r2SCAN + Boltzmann transport gives rock-salt hafnium mononitride (remark: this method missed its lab check) a carrier mean free path of the electrons at 295 K, as the ρλ product over the electron-phonon resistivity of 4.29 nm and an electronic mean free path at 295 K, weighted by contribution to the current of 4.43 nm.

r2SCAN + SOC + Boltzmann transport gives Pd2B (Pnnm) (remark: the same calculation in r2SCAN missed its lab check) an electron mean free path in the a direction at 295 K, as the ρλ product over the electron-phonon resistivity of 12.5 nm, an electron mean free path λ along b at 295 K, from the ρλ product and the phonon-limited resistivity of 9.94 nm, an electron mean free path λ along c at 295 K, from the ρλ product and the phonon-limited resistivity of 9.68 nm, an electron mean free path along [100], weighted by contribution to the current, at 295 K of 13.5 nm, a b-axis electron mean free path at 295 K (current-weighted average) of 10.9 nm and a c-axis electron mean free path at 295 K (current-weighted average) of 10.8 nm.

RPBE + Boltzmann transport gives Sc2RuIn (P4/mmm) (remark: the same calculation in r2SCAN missed its lab check) an electron mean free path in the a direction at 295 K, as the ρλ product over the electron-phonon resistivity of 12.3 nm, an electron mean free path λ along c at 295 K, from the ρλ product and the phonon-limited resistivity of 12.7 nm, an electron mean free path along [100], weighted by contribution to the current, at 295 K of 13.4 nm and a c-axis electron mean free path at 295 K (current-weighted average) of 13.0 nm.

PBEsol + Boltzmann transport predicts that φ-AgIn2 (I4/mcm) (remark: the same calculation in r2SCAN missed its lab check) has an electron mean free path in the a direction at 295 K, as the ρλ product over the electron-phonon resistivity of 9.94 nm, an electron mean free path λ along c at 295 K, from the ρλ product and the phonon-limited resistivity of 9.21 nm, an electron mean free path along [100], weighted by contribution to the current, at 295 K of 10.8 nm and a c-axis electron mean free path at 295 K (current-weighted average) of 10.4 nm.

r2SCAN + SOC + Boltzmann transport gives TiAl3-type TaPd3 (remark: the same calculation in r2SCAN missed its lab check) an electron mean free path in the a direction at 295 K, as the ρλ product over the electron-phonon resistivity of 15.1 nm, an electron mean free path λ along c at 295 K, from the ρλ product and the phonon-limited resistivity of 14.0 nm, an electron mean free path along [100], weighted by contribution to the current, at 295 K of 15.8 nm and a c-axis electron mean free path at 295 K (current-weighted average) of 15.6 nm.

RPBE + Boltzmann transport gives MgNi2Sn (Fm-3m) (remark: the same calculation in r2SCAN missed its lab check) a carrier mean free path of the electrons at 295 K, as the ρλ product over the electron-phonon resistivity of 8.74 nm and an electronic mean free path at 295 K, weighted by contribution to the current of 12.0 nm.

r2SCAN + Boltzmann transport predicts that LiPt (P-6m2) (remark: this method missed its lab check) has an electron mean free path in the a direction at 295 K, as the ρλ product over the electron-phonon resistivity of 21.8 nm, an electron mean free path λ along c at 295 K, from the ρλ product and the phonon-limited resistivity of 28.9 nm, an electron mean free path along [100], weighted by contribution to the current, at 295 K of 23.1 nm and a c-axis electron mean free path at 295 K (current-weighted average) of 29.8 nm.

r2SCAN + Boltzmann transport gives face-centered cubic lithium metal a carrier mean free path of the electrons at 295 K, as the ρλ product over the electron-phonon resistivity of 11.0 nm and an electronic mean free path at 295 K, weighted by contribution to the current of 11.9 nm.